Computed values

We ran r²SCAN on triclinic Sr4Zr3TiO12 [P-1, triclinic] and found that its magnetic moment is 0.00 μB per atom. We ran r²SCAN on Sc3Zn3N [Fd-3m] and found that its magnetic moment is 0.00 μB per atom. We ran r²SCAN on rhombohedral RbMn4S8 [R-3m, rhombohedral] (remark: the magnetic order is undecided) and found that its magnetic moment is 0.40 μB per atom. We ran r²SCAN on Zr3C2 [Fddd] and found that its magnetic moment is 0.00 μB per atom.